orthorhombic niobium tungsten telluride (NbWTe4) [Pmn21, #31], +2.4% biaxial strain in the (100) plane, other dimensions held by PBE+D3(BJ) (remark: doubtful) -> E_strain 11.32 meV atom⁻¹
Cu2InGaO4 [P-3m1], +1.2% biaxial strain in the (0001) plane by PBE+D4 -> E_strain 2.097 meV atom⁻¹, mean in-plane stress (negative in compression) 2.466 GPa